SnGe3Se2STe [Pm] by GLLB-SC => hole effective mass (harmonic mean over directions) 0.745 mₑ
Sr3Li2Mg2P4 [P-3m1] by r2SCAN => hole effective mass (harmonic mean over directions) 0.436 mₑ
SrBi2In2O7 [R32] by PBEsol => hole effective mass (harmonic mean over directions) 2.539 mₑ
K2NaGaI4 [P2/m] by HSE06 (remark: doubtful) => hole effective mass (harmonic mean over directions) 1.861 mₑ